DFT results

Sr2Mg2Ag3AuZn2 (C2) was studied in optB88-vdW (remark: doubtful: it includes the strain energy of another functional's geometry), where its ΔE_mix vs. Imm2 SrMgAg2Zn and Imm2 SrMgAu2Zn equals -11.4 meV per atom.